{"compound": "methylated amorphous SiO2 (a model of SiOCH), with 2.8 Si-CH3 and 1.4 OH per nm²", "system": "reaction O-H* + RuCpEt(CO)2 → O-RuEt(CO)2* + CpH (RuCpEt(CO)2 = dicarbonyl(cyclopentadienyl)(ethyl)ruthenium) at a full inhibitor layer of acetic acid (bound by AcOH + OH* → C2H3O2* + H2O; 0.7 per nm²), 1.45 nm² cell", "method": "r²SCAN+rVV10", "remark": "one patch of a glass that a learned potential made; the slab may have a lower form", "net Bader charge of the reacting O atom at the TS [e]": -1.44, "net Bader charge of the reacting H atom at the TS [e]": 0.40, "net Bader charge of the reacting Ru atom at the TS [e]": 0.98, "net Bader charge of the reacting C atom at the TS [e]": -0.17}